DFT results

Formula  System  Theory  Remark  Result
amorphous LaAlO3  reaction La-O + HCl → La-Cl + H-O of one molecule with one La-O bond, at one 2.6 Å bond picked for a low product, with the attacked La bonded to 7 O, and the leaving O to 4 La at angles of 97°, 113° and 126° to the bond  r²SCAN+rVV10  a learned potential made the glass; other bonds change too; the molecule falls apart with no barrier  ZPE-corrected minus uncorrected reaction energy (both measured from the free gas and the empty glass) 0.16 eV
wurtzite-phase ZnO(0001) ALD starting surface with 5.6 bridging hydroxyls (OH) per nm²  reaction OH* + AcOH → OAc* + H2O (surface group's replacement), 1.08 nm² cell  r²SCAN+rVV10  the polar slab has an unscreened field; the product isn't quite the equation's  ΔZPE of reaction (separated reactants → separated products) -0.06 eV
hydrogenated amorphous carbon with 36 atomic percent hydrogen (simulated as C96H54)  reaction C-C + HBr → C-Br + H-C of one molecule with one C-C bond, at one 1.55 Å bond picked for a low product, with the attacked C bonded to 1 H and 2 C, and the leaving C to 1 H and 3 C at angles of 103°, 114° and 117° to the bond  r²SCAN+rVV10  the glass is a bond-switching model; the molecule splits at another bond first  ZPE-corrected minus uncorrected reaction energy (both measured from the free gas and the empty glass) 0.15 eV
clean (10-10) surface of InN  reaction SiH2Cl2(g) → SiH2Cl* + Cl* (dissociative adsorption; SiH2Cl goes to the N atom and Cl to the In atom) at two bonded surface atoms (bare In and bare N), 1.61 nm² cell  r²SCAN+rVV10  -  change in zero-point energy from the separated reactants to the product 0.03 eV
amorphous Hf2Si2O5N2  reaction Si-O + HBr → Si-Br + H-O of one molecule with one Si-O bond, at one 1.59 Å bond picked as typical, with the attacked Si bonded to 4 O, and the leaving O to 1 Si and 1 Hf at an angle of 129° to the bond  r²SCAN+rVV10  a learned potential made the glass; other bonds change too; the molecule splits at another bond first; the attacked bond doesn't fully break  ZPE-corrected minus uncorrected reaction energy (both measured from the free gas and the empty glass) 0.17 eV
β-ZrF4(100) bearing one additional ZrF4 unit  ligand transfer F* + TiCl4 → Cl* + TiFCl3, which hands Cl to the added Zr atom (originally bonded to 6 F; already with 2 Cl in place of as many F), 1.54 nm² cell  r²SCAN+rVV10  other bonds change too  ΔZPE of reaction (separated reactants → separated products) 0.00 eV
Ge(100)-(2×1), with one H on each dimer atom  etch step (*Ge)GeF3 + F(g) → *Ge• + GeF4(g) (F• breaking the last Ge-Ge back bond; once the site has reacted with 2 HF), 1.28 nm² cell  r²SCAN+rVV10  -  ΔZPE of reaction (separated reactants → separated products) 0.05 eV
α-cristobalite SiO2(101) with 4.9 single silanols per nm²  reaction O-InEt2* + O3 → O-InEt(OOOEt)* (oxidant's insertion; following O-H* + InEt3 → O-InEt2* + C2H6; the grafted In is bonded to one O and one OH of the surface), 1.63 nm² cell  r²SCAN+rVV10  -  change in zero-point energy from the separated reactants to the product 0.14 eV
a-Zn2SiO4  reaction Zn-O + HF → Zn-F + H-O of one molecule with one Zn-O bond, at one 2.05 Å bond picked as typical, with the attacked Zn bonded to 4 O, and the leaving O to 1 Si and 2 Zn at angles of 104° and 116° to the bond  r²SCAN+rVV10  a learned potential made the glass; other bonds change too  ZPE-corrected minus uncorrected reaction energy (both measured from the free gas and the empty glass) 0.10 eV
otherwise H-terminated Ge(001)-(2×1)  reaction Br* + H* → HBr(g) (recombinative desorption) at neighbouring atoms of two dimers in one row (Ge-Br and Sn-H), 2.56 nm² cell  r²SCAN+rVV10  -  zero-point vibrational energy (ZPVE) correction to the reaction energy for forming the separated products -0.05 eV
GaN(0001) with three F for every four top Ga atoms  etch step *GaF + *N + HF(g) + HF(g) → *GaF-F + *N-H + HF(g), where F is shared with Ga (HF splitting its H-F bond over GaF and N, with a second HF as the proton's relay), at a site where one N atom starts bonded to Ga at 1.95, Ga at 1.97, Ga at 1.98, Ga at 1.99 Å, 1.05 nm² cell  r²SCAN+rVV10  other bonds change too; the polar slab has an unscreened field  ΔZPE of reaction (separated reactants → separated products) 0.13 eV
amorphous TiSi2O6  reaction Ti-O + NH3 → Ti-NH2 + H-O of one molecule with one Ti-O bond, at one 1.79 Å bond picked as typical, with the attacked Ti bonded to 5 O, and the leaving O to 2 Ti at an angle of 120° to the bond  r²SCAN+rVV10  a learned potential made the glass; other bonds change too; the attacked bond doesn't fully break  ZPE-corrected minus uncorrected reaction energy (both measured from the free gas and the empty glass) 0.12 eV
RuAl(110), terrace coverage 6.0 Cl/nm²  etch step *RuCl3 + *Cl → RuCl4(g) (the Ru is an adatom, and takes Cl from the terrace), 1.00 nm² cell  r²SCAN+rVV10  a structure isn't fully relaxed; its electronic state is in doubt; r2SCAN+rVV10's magnetism here may be an artefact; the open-shell product is less sure  zero-point energy correction to the reaction energy, products separated -0.04 eV
Si(111), with one H on each top Si atom  etch step (*Si)2SiBr2 → the surface without it + SiBr2(g) (SiBr2 leaving; once the site has reacted with 1 HBr), 1.15 nm² cell  r²SCAN+rVV10  -  zero-point energy correction to ΔE_rxn, products separated -0.09 eV
Si3N4 (amorphous, surface NH2: 4.3 nm⁻², surface NH: 4.3 nm⁻²)  etch step (*N)3SiF + HF(g) + HF(g) → (*N)2SiF2 + *NH + HF(g) (HF breaking the Si-N back bond, with a second HF as the proton's relay), at the Si that starts bonded to F at 1.61, N at 1.74, N at 1.74 and N at 1.75 Å, whose 1.74 Å bond breaks, 1.16 nm² cell  r²SCAN+rVV10  its edge-sharing tetrahedra may be unusually reactive; one patch of a glass that a learned potential made; one site of one small amorphous model; the surface is metastable, as it has a lower form  ΔZPE of reaction (isolated reactants to isolated products) 0.13 eV
hydroxylated m-ZrO2(-111) surface with 4.5 nm⁻² of bridging OH  reaction O-H* + (O)2Zr(NEtMe)2* → (O)3Zr(NEtMe)* + HNEtMe (later ligand exchange; following O-H* + Zr(NEtMe)4 → O-Zr(NEtMe)3* + HNEtMe and then O-H* + O-Zr(NEtMe)3* → (O)2Zr(NEtMe)2* + HNEtMe; the grafted Zr is bonded to four O of the surface), 1.33 nm² cell  r²SCAN+rVV10  may be largely strain; the initial surface has a lower form  zero-point energy correction to ΔE, products separated 0.02 eV
clean TaC(100)  etch step SF6(g) → 2 F (each on 1 Ta) + SF4 (on 1 Ta), where the SF4 is held only through its F, with no bond from its S to the surface (SF6 breaking its S-F bond), 1.29 nm² cell  r²SCAN+rVV10  -  ΔE_ZPE for the reaction, from isolated reactants to product -0.11 eV
LiF(100)  ligand transfer F* + Zn(acac)2 → acac* + ZnF(acac), which hands acac to a top Li atom (originally bonded to 5 F), 1.18 nm² cell  r²SCAN+rVV10  the ligand ends on another atom  ΔZPE of reaction (separated reactants → separated products) -0.02 eV
clean CaO(100)  ligand transfer O* + CCl4 → O-CCl3* + Cl*, which hands Cl to a top Ca atom (originally bonded to 5 O), 1.37 nm² cell  r²SCAN+rVV10  -  ΔE_ZPE for the reaction, from isolated reactants to product 0.04 eV
hydroxylated In2O3(111) (bixbyite) with 3.4 μ-OH per nm²  reaction O-H* + SiH2Cl2 → O-SiH2Cl* + HCl (first ligand exchange), 1.78 nm² cell  r²SCAN+rVV10  other bonds change too  ΔZPE (separated reactants → separated products) -0.08 eV
(100) surface of Si0.5Ge0.5 in the 2×1 reconstruction with one H at each end of every dimer  etch step F2(g) → F (on a further Si) + F (on the site's own Ge), with the surface's Si-Ge and Ge-Si parted, and Si-Ge formed (the first reaction of F2 near the Ge-Ge back bond of (*Ge)(*Si)(*SiH)GeH), at a site with one Ge that starts bonded to H at 1.54, Si at 2.40, Si at 2.46 and Ge at 2.44 Å, 1.22 nm² cell  r²SCAN+rVV10  one random arrangement of the alloy  ΔZPE_rxn (separated reactants → product) 0.04 eV
α-AlF3(01-12) at its sixfold-coordinated site  ligand transfer F* + AlCl(CH3)2 → Cl* + AlF(CH3)2, which hands Cl to a top Al atom (originally bonded to 6 F; already with 1 Cl in place of as many F), 1.92 nm² cell  r²SCAN+rVV10  the ligand ends on another atom  ΔZPE of reaction (separated reactants → separated products) -0.01 eV
ScF3(100) at its fivefold site  ligand transfer F* + HCOOH → HCOO* + HF, which hands HCOO to a top Sc atom (originally bonded to 5 F), 1.62 nm² cell  r²SCAN+rVV10  the product has a lower form  ΔZPE of reaction (separated reactants → separated products) -0.05 eV
MgF2 (110) surface  ligand transfer F* + AlCl(CH3)2 → Cl* + AlF(CH3)2, which hands Cl to a top Mg atom (originally bonded to 5 F), 1.58 nm² cell  r²SCAN+rVV10  the ligand ends on another atom  ΔZPE of reaction (separated reactants → separated products) -0.01 eV
clean InAs(110)  etch step *InBr2 + Br2(g) → *InBr2-Br + Br (on 1 As), where Br is shared with In (Br2 splitting its Br-Br bond; once the site has reacted with 2 Br2), 1.57 nm² cell  r²SCAN+rVV10  -  ΔE_ZPE for the reaction, from isolated reactants to product 0.01 eV